According to HSE06 on r2SCAN geometries, an O atom (bonded to 1 In and 3 Zn at 1.94 to 2.24 Å) (the lower in coupling of 2 such) in amorphous In-Zn-O with In:Zn = 1:5 (undefected host, quenched structure no. 5) (remark: such values missed their lab check; a learned potential made the glass) has a ¹⁷O C_Q of -2.08 MHz.
According to rev-vdW-DF2, Al(CH3)2Cl on Al/Co-terminated CoAl(110) with 6.6 preadsorbed Cl atoms/nm² (in-plane cell area 0.91 nm²) (remark: an adsorbed state may be short-lived) has a Bader charge on the adsorbate (net) of -0.02 e, an adsorption-induced work function shift Δφ of -0.27 eV and a highest harmonic wavenumber of the adsorbate of 3054 1/cm.
At the r2SCAN+rVV10 level, the band of the bend of NH bonded to Mo and N (mixed with the motion of the slab's own bonds; the lower in wavenumber of 2 such; 2 modes per cell) at the reacting site after the step N-MoF5* + N2H4 → N-MoF4(NHNH2)* + HF (earlier: MoF6 binds at N-H and loses F as HF; one surface proton had also moved) on β-Si3N4(0001) with NH2 and NH coverages of 6.0 and 6.0 nm⁻² (in-plane cell area of 1.5 nm²) (remark: not checked against measurements; the product may have lower forms; less sure, as it couples to atoms that were held) shows an IIR per cell (E ⊥ surface) of 28 km/mol.
According to DD-PBE0 on HSE06 geometries, a Cd substitutional on Ti (Cd_{Ti}) in tetragonal SrTiO3 (charge -1, spin 1/2, about C1 symmetry, nucleus: Cd with 6 O at 2.14 to 2.22 Å, part of the defect, 4.38 Å from the atom with the most spin) (remark: this charge is never the stable one; some of the distortion may be the host's own) has an integrated spin magnetization in the atom's Voronoi volume of 0.030 electrons.
At the optB88-vdW//rev-vdW-DF2 level, the reaction Mo(C6H6)2* → Mo(cyclo[CCHCHCHCHCH])(C6H6)* + H* on Si-terminated tetragonal MoSi2(112) precovered with 3.6 N(CH3)2 per nm² (in-plane cell area 1.65 nm²) (remark: the same calculation in rev-vdW-DF2 missed its lab check on clean surfaces' barriers; the surface itself rearranges) shows a forward activation barrier from the adsorbed reactant of 1.54 eV and an apparent activation energy relative to the gas-phase reactant of 0.60 eV.
At the ωB97X-D3(BJ) level, vapor-phase SiHCl insertion into a bond of SiH(CH3)3 producing CH3SiH(CH3)SiHClCH3 shows an internuclear distance R(Si-C) of the ruptured bond in the reaction product of 3.53 Å, a BO_Mayer(Si–C) of the broken bond in the product of 0.00, a Si-Si distance (new bond in the product) of 2.33 Å, a Si-Si Mayer bond order (new bond in the product) of 0.92, a new Si–C bond length in the product of 1.86 Å and a Si-C Mayer BO (bond formed, product) of 1.14.
According to PBEsol on HSE06 geometries, a B–Mn defect pair (B_{Ga}–Mn_{Ga}) in alpha-GaN (charge 0, spin 2, about C1 symmetry, nucleus: Ga with 4 N at 1.95 to 1.96 Å, 3.18 Å from the atom with the most spin) (remark: the isotropic part lacks core polarization) has an A_iso(⁶⁹Ga) of 16.2 MHz and a Ga-69 dipolar hyperfine constant A_dip (A∥ = A_iso + 2A_dip) of 0.82 MHz.
According to PBEsol on rescaled r2SCAN geometries, interstitial Cl in HfB2 [P6/mmm] (another low site, Cl next to 1 B and 3 Hf, 1.28 Å from the nearest ideal B site) (remark: not checked against measurements) has an energy relative to the most stable r2SCAN site (Cl with 2 B neighbors) excluding zero-point energy of 0.11 eV.
According to DD-PBE0 on HSE06 geometries, a Mn substitutional on Zr (Mn_{Zr}) in monoclinic ZrO2 [P21/c] (charge +1, spin 2, about C1 symmetry, nucleus: O with 1 Mn at 2.05 Å and 2 Zr at 2.36 to 2.37 Å, 2.05 Å from the atom with the most spin) has a ¹⁷O Fermi contact term of -11.6 MHz, a ¹⁷O anisotropic hfi parameter (A∥ − a)/2 of -31.5 MHz, a ¹⁷O quadrupolar coupling constant CQ of -13.2 MHz and an integrated spin magnetization in the atom's Voronoi volume of 0.844 electrons.
According to r2SCAN molecular dynamics, one impact of a neutral 50 eV Ar atom on Si0.5Ge0.5(100)-(2×1), with one Cl on each dimer atom (incident at 75° from the normal, on a line that passes 1.96 Å from Cl 2.0 Å above the top and 1.78 Å from Cl 1.9 Å above the top, slab at 0 K, depths below the host's highest atom, negative above it) (remark: one trajectory, not a mean) has a potential energy change at 0.8 fs of -0.02 eV, a potential energy change at 5 fs of -0.02 eV, a potential energy change at 9.2 fs of -0.02 eV, a potential energy change at 13.4 fs of -0.02 eV, a potential energy change at 17.6 fs of -0.03 eV and a potential energy change at 21.7 fs of -0.03 eV.
At the r2SCAN level, an O atom (bonded to 3 In; 2.61 Å from the defect) at an O vacancy with one H 4.1 Å away (charge -1; as H on metal; the missing O was bonded to 1 In and 2 Ga; the metals nearest to the vacant site are In at 1.6 Å, In at 1.6 Å, In at 2.9 Å, In at 3.2 Å and Ga at 3.5 Å) in amorphous In-Ga-O with In:Ga = 2:1 (remark: such values missed their lab check; a learned potential made the glass; metals trap two of the electrons, and in HSE06 such forms are almost never as stable as charge +1) shows a ¹⁷O C_Q of 4.21 MHz and a quadrupolar asymmetry of 0.68.
At the r2SCAN level, Be on Ga's site next to Ti on Ga's site in β-Ga2O3 [C2/m] (charge 0, on the Ga site with 4 O at 1.84 to 1.87 Å and the Ga site with 6 O at 1.94 to 2.08 Å) (remark: such values missed their lab check) shows an O 1s ΔBE (initial state, defective minus perfect crystal, 2-atom average at 3.1 Å from the defect center) of 0.15 eV and an initial-state O 1s core-level binding energy shift relative to the pristine crystal for an atom 3.8 Å from the defect center of -0.06 eV.
At the r2SCAN on HSE06 geometries level, a Mg–N defect pair (Mg_{In}–N_{O}) in c-In2O3 (charge +1, spin 1/2, on the In site with 6 O at a mean 2.19 Å, about C1 symmetry, nucleus: O with 4 In at 2.14 to 2.24 Å, 2.72 Å from the atom with the most spin) (remark: in a test radical the isotropic part was over 25% off the all-electron value) shows a ¹⁷O Fermi contact term of -16.4 MHz and a ¹⁷O anisotropic hfi parameter (A∥ − a)/2 of -6.86 MHz.
At the HSE06 on r2SCAN+rVV10 geometries level, wurtzite-structure GaN containing 16.7 at.% magnesium and 16.7 at.% hafnium relative to total cations ((0001) film, +2% biaxial strain, one Ga32Mg8Hf8N48 SQS, lowest-barrier unconstrained switching path found, 48 f.u.) (remark: not checked against measurements) shows a polarisation switching barrier of 76.4 meV per formula unit.
According to r2SCAN, a Ga atom (bonded to 4 O at 1.82 to 1.89 Å) in amorphous Ga-Zn-O with Ga:Zn = 5:1 (undefected host, quenched structure no. 3) (remark: such values missed their lab check; a learned potential made the glass) has a ⁷¹Ga QCC (C_Q) of -16.6 MHz and a quadrupolar asymmetry of 0.72.
According to r2SCAN+rVV10//rev-vdW-DF2, the step Si2H6* + F* → SiH3SiH2* + HF* on Mo(321) with a preadsorbed F coverage of 10.8 nm⁻² (in-plane cell area 1.11 nm²) (remark: not checked against measurements; an adsorbate has partly split; an adsorbed state may be short-lived; it may split as it lands) has a reaction energy relative to isolated adsorbed species, without coadsorbate interactions of 1.00 eV.
According to r2SCAN+rVV10, a Zr atom (bonded to 4 N, and to 2 Si of the surface) of intact adsorbed Zr(NEtMe)4 on clean Si(100)-p(2×2) surface with asymmetric dimers (coverage 0.42 × 10¹⁴ cm⁻²) (remark: partly dissociated, with a bond stretched by over 18%) has a shortest Zr–N bond length of 2.06 Å, a maximum Zr–N bond length of 2.44 Å, a minimum Zr–Si bond distance to the substrate of 2.97 Å, a maximum bond length r_max(Zr–Si_surf) of 3.21 Å and a height above the topmost non-hydrogen atom of the adsorbate-free surface of 2.0 Å.
According to HSE06 on r2SCAN geometries, an In atom (neighbours O at 2.10, 2.10, 2.12, 2.12 and 2.13 Å; nearest metal Ga at 3.23 Å; 4.43 Å from the defect) at an O vacancy holding one H (charge 0; as H on metal; the missing O was bonded to 3 Ga and 1 Zn; nearest metals Ga at 1.7 Å, Ga at 1.9 Å, Ga at 2.5 Å, Zn at 2.7 Å and Ga at 3.6 Å) in a-In–Ga–Zn–O with cation ratio In:Ga:Zn = 1:4:1 (remark: a learned potential made the glass; it may ionize in a larger cell; this form is never the stable one in HSE06) has a s-like net spin within the atom's PAW radius of 0.002 electrons, a p-projected spin density integrated over the atomic PAW sphere of 0.000 electrons and a d spin density integrated over the atom's PAW sphere of 0.000 electrons.
At the r2SCAN level, magnesium atom replacing iridium at the Σ3 [1-10](111) symmetric tilt grain boundary in IrAl of CsCl type (area per solute atom of 0.62 nm²) (remark: not checked against measurements; the fracture surfaces are metastable) shows a Rice-Wang change in work of separation per solute atom, solute at its most stable site on either fracture surface (negative if embrittling) of -1.92 eV, a ΔW_sep (solute at its lowest-energy fracture-surface site) of -0.50 J/m2 and a surface binding energy of the solute with respect to a substitutional site in bulk IrAl, most stable site on either fracture surface, negative for binding of -2.78 eV.
According to RPBE//r2SCAN+rVV10, the reaction Cl(g) → Cl(surface) on initially unpassivated gold (111) surface with chlorine adsorbed to an areal density of 10.3 atoms/nm² (surface area of 0.87 nm² per cell) (remark: r2SCAN+rVV10 missed its lab check; a rebuilt layer, which a real surface needn't reach) has a mean ΔE_rxn from zero up to this coverage of -1.70 eV.
At the PBEsol on r2SCAN+rVV10 geometries level, a Pbcn HfO2 (111) slab in vacuum (2 cation layers) (clean slab, indexed to a 4.9 × 5.7 × 5.2 Å bulk cell) (remark: not checked against measurements; it may have no barrier to the lower form; only metastable) shows a surface energy (mean of both faces) of 1.3 J/m2, an excess energy over the monoclinic bulk crystal (space group P21/c) of 1143.3 meV per cation and an absolute value of the vacuum-level discontinuity across the film of 0.00 eV.
At the ωB97X-D3(BJ) level, the gas-phase protolysis Co(CH2CHCH2)(CO)3 + HN(CH3)2 → Co(N(CH3)2)(CO)3 + CH3CHCH2 shows an activation entropy at 298 K and 1 bar relative to the separated reactants on the singlet surface of -179.8 J/(mol K) and a ZPE contribution to ΔH‡ relative to the separated reactants on the singlet surface of -9.6 kJ mol⁻¹.
At the PBEsol level, polar orthorhombic (Pca21) ZrO2 with Sr on 6.25% of the cation sites and compensating vacancies on 3.12% of the O sites ((001) film at +2% biaxial strain, one quasi-random Zr30Sr2O62 cell, uniform polarization reversal with oxygen crossing the cation planes, through Pbcm) (remark: not checked against measurements) shows a polarisation switching barrier of 125.8 meV per formula unit, an energy of the switched state relative to the initial state, with the dopant sites unchanged of 0.1 meV per formula unit and a c-axis spontaneous polarization, half the polarization change on switching of 65.4 μC cm⁻².
According to harmonic transition-state theory on RPBE//rev-vdW-DF2, the conversion of adsorbed Ru(acac)3 into adsorbed Ru(acac)2 plus adsorbed acac on Ru(0001) covered beforehand with 5.0 CH3 per nm² (1.59 nm² cell, acac: acetylacetonate) (remark: the barrier may be too high, as the path starts above the reactants' lowest state; a lower path may have been missed; may be too fast, as any rise to the separated fragments isn't counted) has a log10(reaction probability per collision from the gas) at 300 °C, site blocking by the layer ignored of -53.5.
According to harmonic transition-state theory on optB88-vdW//rev-vdW-DF2, the reaction RuCp2* → Ru(cyclo[CCHCHCHCH])(Cp)* + H* on Al-terminated RuAl(100) precovered with 16.1 H per nm² (1.61 nm² cell) (remark: the same calculation in rev-vdW-DF2 missed its lab check on clean surfaces' barriers; the barrier may be too high, as the path starts above the reactants' lowest state; the barrier may be too low, as DFT didn't follow the whole path; any barrier to entering the layer is left out; may be too fast, as any rise to the separated fragments isn't counted) has a log10(reaction probability per collision from the gas) at 300 °C, site blocking by the layer ignored of 0.0.
At the r2SCAN level, interstitial oxygen near the interface between amorphous HfO2 and the underlying amorphous InGaZnO4 (1.1 Å into the amorphous HfO2 from interface 2, bonded to 1 Hf + 1 O + 1 Zn at charge +2, bonded to 3 Hf at charge -2) (remark: one site in one model; a metastable level in HSE06; the glass itself may hold the carrier; the same calculation in HSE06 missed its lab check) shows a trap energy ET − EV for the -1/-2 transition, with respect to the a-InGaZnO4 valence band of 1.06 eV.
At the r2SCAN level, an O atom (bonded to 2 In and 1 Zn at 1.95 to 2.09 Å) in amorphous In-Zn oxide (In:Zn = 5:1) (defect-free, quenched sample 5) (remark: such values missed their lab check; a learned potential made the glass) shows a ¹⁷O C_Q of 4.50 MHz and a quadrupolar asymmetry of 0.19.
According to HSE06, C on O's site next to Ga on Al's site in α-Al2O3 [R-3c] (in its lowest form at each charge) (remark: not checked against measurements) has a V_rel (q = 0) of 8.2 Å3.
At the optB88-vdW on rev-vdW-DF2 geometries level, an ordered monolayer of the alkyne C14H26 (R-C≡CH → RCC* + ½ H2, R = dodecyl) on clean nickel (111) surface (grafting density 5.5 molecules/nm², 2 per simulation cell) (remark: this kind of calculation missed its lab check; such changes were mostly too negative; noisy by about 0.05 eV) shows a ΔWF upon coating of -1.47 eV.
At the PBEsol level, an interstitial Sb atom (Sb_{i}) in zinc blende InP (in the lowest-energy configuration along its migration path) (remark: a rival form or path lies close; the same calculation in r2SCAN missed its lab check) shows an algebraically smallest eigenvalue of Pij, the elastic dipole tensor, in the +1 charge state with EF at the valence-band edge (positive if the crystal expands) of 8.8 eV, a second-largest principal value of the elastic dipole tensor Pij at q = +1 with the Fermi level at the valence band edge (positive sign for expansion) of 14.5 eV and a P_max(q = +1, EF = E_VBM), largest eigenvalue of the elastic dipole tensor (positive = expansion) of 21.7 eV.
At the CCSD(T)//ωB97X-D3(BJ) level, gaseous Ir(dmae) (name: (2-dimethylaminoethoxo)iridium) (remark: not checked against measurements) shows an IE_v of 6.31 eV and an adiabatic ionization energy of 6.21 eV.
At the PBEsol level, a 6-atom Bi cluster on bare ZrN(100) (lowest form found, unreacted with the surface) (remark: the same calculation in r2SCAN+rVV10 missed its lab check; the flat form isn't level) shows a binding energy per atom relative to isolated adatoms (positive = bound) of -0.03 eV, a per-atom atomization energy of the supported cluster, to free atoms and the bare surface of 3.06 eV, an energy required to break up into separate 4- and 2-atom clusters on the surface of 0.31 eV and an energy required to break up into separate 3- and 3-atom clusters on the surface of 0.18 eV.